Simulation summary

When titanium incorporated on the tin sublattice (TiSn) (site 2 of 2) in NbMoSn2S8 (space group Pmm2, #25) (substituted fraction x = 1/4) is calculated with HSE06, the density of states N(E) averaged over approximately E_F ± 0.4 eV is 0.286 states/eV per atom. When the (311) Pd3Ag surface (space group Pm-3m, #221) (10.6 Å thick layer) is calculated with HSE06 (remark: doubtful: it includes the strain energy of another functional's geometry), the γ_surf is 1.39 J/m2. We ran r²SCAN on the (100) BaIrNiAs2 surface (space group I-4m2, #119) (8.0 Å thick layer) and found that its work function φ is 3.40 eV. We ran BLYP on Sr6S5Se (space group C2/m, #12) (remark: doubtful: it includes the strain energy of another functional's geometry) and found that its formation energy is -2.24 eV atom⁻¹. We ran HSE06 on germanium incorporated on the bismuth sublattice (GeBi) (6-fold site) in Li4Ba3Bi4 (space group C2/m, #12) (substituted fraction x = 1/12) and found that its substitutional energy is 2.04 eV. When a neutral vacant hafnium site (VHf) in HfZr3NbN5 (space group I4mm, #107) (50-atom supercell, elemental reference states) is calculated with HSE06 (remark: doubtful: it includes the strain energy of another functional's geometry), the energy of formation is 2.13 eV. When a (100) slab of Ta8Pd (thickness ≈ 10 Å, V substituted for the outermost Ta) is calculated with r²SCAN, the magnetic moment per atom is 0.75 μ_B/atom. We ran r²SCAN on the (10-10) O3-LiMoO2 surface (4.0 Å thick layer) and found that its density of states N(E) averaged over approximately E_F ± 0.2 eV is 0.227 states/eV per atom. When a neutral vacant carbon site (VC) (next to 6 Ti) in Ti7TaC4 (space group R3m, #160) (24-atom supercell, elemental reference states) is calculated with MACE-MPA-0 (machine-learned potential), the energy of formation is 2.63 eV. We ran PBEsol on the (10-10) surface of CaCdPb (space group P-62m) (13.3 Å film) and found that its density of states N(E) averaged over approximately E_F ± 0.2 eV is 0.380 states/eV per atom. When the neutral scandium self-interstitial (Sc_i) in ScTi2Al4 (space group I4/mmm, #139) (28 atoms per supercell) is calculated with AM05, the density of states N(E) averaged over approximately E_F ± 0.4 eV is 0.824 states/eV per atom. When indium incorporated on the tin sublattice (InSn) (next to 4 Au and 2 Sb) in AuSn3Sb2 (space group I4/mmm, #139) (substituted fraction x = 1/15) is calculated with PBEsol, the density of states N(E) averaged over approximately E_F ± 0.4 eV is 0.469 states/eV per atom.